DFT results

r²SCAN run on LaB2C2 (P4/mbm) finished: density = 5.27 g/cm³, energy above competing phases = -94 meV/atom, cohesive energy = 6.83 eV/atom, states at Fermi level = 0.18 per eV per atom
r²SCAN run on Ca1 Cu1 (Cmcm, No. 63) finished: density = 3.65 g/cm³, energy above competing phases = -9 meV/atom, cohesive energy = 3.10 eV/atom, states at Fermi level = 0.53 per eV per atom; vs observed: Ca1 Cu1 (α, Pnma): density = 3.52 g/cm³ (X-ray diffraction)
r2SCAN+rVV10 run on Ba1 Cd2 Li3 P3 (R3m, No. 160) finished: density = 4.36 g/cm³, energy above competing phases = 6 meV/atom, cohesive energy = 3.03 eV/atom
r2SCAN+rVV10 run on C4 I8 O1 Y9 (Pmmn, No. 59) finished: density = 5.18 g/cm³, energy above competing phases = -2 meV/atom, cohesive energy = 5.27 eV/atom, states at Fermi level = 0.23 per eV per atom
r²SCAN run on TiMnCo3Sn (P3m1) finished: density = 8.33 g/cm³, cohesive energy = 4.52 eV/atom, states at Fermi level = 0.27 per eV per atom
r²SCAN run on B2 MgRh finished: density = 7.16 g/cm³, cohesive energy = 4.04 eV/atom, states at Fermi level = 0.449 per eV per atom
r²SCAN run on N1 S1 Ta1 (Pmmn, No. 59) finished: density = 6.97 g/cm³, energy above competing phases = -11 meV/atom, cohesive energy = 6.38 eV/atom
r²SCAN run on Ag1 Cr1 Ge1 S4 (P2/m, No. 10) finished: density = 4.09 g/cm³, cohesive energy = 3.69 eV/atom
r²SCAN run on YScS2 (R-3m) finished: density = 4.24 g/cm³, energy above competing phases = 17 meV/atom, states at Fermi level = 0.48 per eV per atom
r2SCAN+rVV10 run on BPO4 (P-43n) finished: density = 2.28 g/cm³, cohesive energy = 6.03 eV/atom; vs observed: BPO4 (tetragonal, I-4): density = 2.804 g/cm³ (X-ray density, grown by chemical transport)
r²SCAN run on Hg2 Sr1 Tl1 (P4/mmm, No. 123) finished: density = 10.06 g/cm³, energy above competing phases = 51 meV/atom, cohesive energy = 1.57 eV/atom, states at Fermi level = 0.55 per eV per atom
GGA-PBEsol run on TaV₂ Laves phase (Fd3̄m, No. 227) finished: density = 10.72 g/cm³, states at Fermi level = 1.74 per eV per atom
r²SCAN run on Al3 B8 Mo1 (Fmmm, No. 69) finished: density = 4.29 g/cm³, energy above competing phases = 35 meV/atom, states at Fermi level = 0.24 per eV per atom
r²SCAN run on Be1 Zr1 (Cmcm, No. 63) finished: density = 5.13 g/cm³, energy above competing phases = 64 meV/atom, cohesive energy = 4.84 eV/atom, states at Fermi level = 0.72 per eV per atom
r²SCAN run on In2 Os1 Zr6 (P6̄2m, No. 189) finished: density = 8.06 g/cm³, energy above competing phases = 36 meV/atom, cohesive energy = 5.58 eV/atom, states at Fermi level = 1.07 per eV per atom
r²SCAN run on Li4BaCu3 (P-62m) finished: density = 3.45 g/cm³, cohesive energy = 2.38 eV/atom, states at Fermi level = 0.575 per eV per atom